Q: What does r2SCAN+rVV10 give for the (010) surface of ThSc3As4 (space group Cmmm)?
A: The surface energy σ is 0.94 J/m^2.

Task: estimate the r2SCAN result for the (03-32) surface of In2TeO6 (space group P321).
Answer: surface energy σ 1.39 J/m^2

Task: estimate the r2SCAN+rVV10 result for Cs3Pt2Hg7 (space group I4/mmm).
Answer: G 9 GPa and Young modulus 25 GPa

Task: estimate the r2SCAN+D3 result for holmium tritelluride (HoTe3) (space group Cmcm).
Answer: ρ 7.71 g/cm^3, decomposition energy (negative if stable) -19 meV per atom and total DOS at the Fermi energy 0.19 per eV per atom

Task: estimate the r2SCAN result for Co4Pt5 (space group I4/mmm).
Answer: ρ 16.50 g/cm^3, decomposition energy (negative if stable) 49 meV per atom, cohesive energy Ec 5.35 eV per atom and total DOS at the Fermi energy 0.73 per eV per atom

Task: estimate the r2SCAN result for L12 Mn3Sb (space group Pm-3m).
Answer: magnetization M 0.79 μ_B/atom

Task: estimate the r2SCAN result for Ti6In2N (space group P4/mmm).
Answer: ρ 5.98 g/cm^3, decomposition energy (negative if stable) 34 meV per atom, cohesive energy Ec 4.82 eV per atom and total DOS at the Fermi energy 0.69 per eV per atom

Q: What does r2SCAN give for EuRh2B2N (space group I4/mmm)?
A: The volume per atom is 12.3 A^3/atom.

Task: estimate the r2SCAN+rVV10 result for LiLa(CO3)2 (space group C2/c).
Answer: ΔEf -2.38 eV per atom

Task: estimate the r2SCAN result for the (01-13) surface of Hf2C (space group P-3m1).
Answer: work function 3.71 eV

Q: What does r2SCAN give for MnSc7V8O32 (space group P1)?
A: The bulk modulus B0 is 143 GPa.

Q: What does r2SCAN give for a neutral tellurium vacancy in Cu2ZnSiTe2S2 (space group C2) (Te-rich limit)?
A: The formation enthalpy is 2.18 eV.